We ran r²SCAN on Ge(110) with an YGa2 overlayer and found that its interface energy E_int is 0.32 J m-2. When β-Ga2O3(001) with a PdSb2 overlayer is calculated with r²SCAN, the interface energy E_int is 1.57 J m-2. We ran r²SCAN on ZrSi on Ge(111) and found that its interface energy E_int is 0.26 J m-2. When ZnO(0001) with an YPt3 overlayer is calculated with r²SCAN, the interface energy E_int is -0.54 J m-2. When Ge(001) with a SrSi overlayer is calculated with r²SCAN, the interface energy E_int is -0.27 J m-2. We ran r²SCAN on Ga2AsSb(001) with a NiP overlayer and found that its interface energy E_int is 0.97 J m-2. When IrGe on AlGaAs2(001) is calculated with r²SCAN, the interface energy E_int is 1.06 J m-2. We ran r²SCAN on V3Ir on Ge(001) and found that its interface energy E_int is 1.15 J m-2. We ran r²SCAN on c-BN(110) with a Ti5Ge3 overlayer and found that its interface energy E_int is 2.44 J m-2. When GaN(10-10) with a PdGa5 overlayer is calculated with r²SCAN, the interface energy E_int is 0.94 J m-2. We ran r²SCAN on InAlP2(001) with a HfRh overlayer and found that its interface energy E_int is 0.05 J m-2. When HfSi on diamond(110) is calculated with r²SCAN, the interface energy E_int is 3.82 J m-2. We ran r²SCAN on SiGe(001) with a Ti2AlN overlayer and found that its interface energy E_int is -0.38 J m-2. We ran r²SCAN on ZnO(000-1) with a Nb overlayer and found that its interface energy E_int is -2.56 J m-2. We ran r²SCAN on Si(110) with a Sc5Si3 overlayer, with Ca segregation and found that its interface energy E_int is 0.38 J m-2. We ran r²SCAN on WSi2 on Si(110), with segregated N and found that its interface energy E_int is 1.19 J m-2. We ran r²SCAN on Ge(001) with an Ir overlayer and found that its interface energy E_int is 0.18 J m-2. When LaPd5 on β-Ga2O3(100) is calculated with r²SCAN, the interface energy E_int is -0.38 J m-2. When TaCr2 on SiGe(110) is calculated with r²SCAN, the interface energy E_int is 1.11 J m-2. When YB2 on AlN(000-1) is calculated with r²SCAN, the interface energy E_int is 1.66 J m-2. When InGaP2(110) with a Zr2Rh overlayer is calculated with r²SCAN, the interface energy E_int is -0.46 J m-2. We ran r²SCAN on F-terminated diamond(110) with a Ti3Sb overlayer and found that its interface energy E_int is -3.75 J m-2. When AlGaAs2(110) with a Ti3SiC2 overlayer is calculated with r²SCAN, the interface energy E_int is -0.56 J m-2. When N-terminated diamond(001) with a Rh2Ge overlayer is calculated with r²SCAN, the interface energy E_int is 4.23 J m-2. When Si(111) with a PdSb overlayer is calculated with r²SCAN, the interface energy E_int is 0.26 J m-2. When AlN(0001) with a ReB2 overlayer is calculated with r²SCAN, the interface energy E_int is 3.35 J m-2. We ran r²SCAN on GaSb(110) with a Re overlayer and found that its interface energy E_int is 1.41 J m-2. We ran r²SCAN on Ge(001) with a Ni3Al overlayer and found that its interface energy E_int is 0.90 J m-2. We ran r²SCAN on Pd3P on InGaP2(001) and found that its interface energy E_int is 0.66 J m-2. When GaN(0001) with a Na overlayer is calculated with r²SCAN, the interface energy E_int is 1.09 J m-2. We ran r²SCAN on TiGe2 on CdSe(000-1) and found that its interface energy E_int is 0.55 J m-2. When InGaAs2(110) with a ZrC overlayer is calculated with r²SCAN, the interface energy E_int is 0.46 J m-2.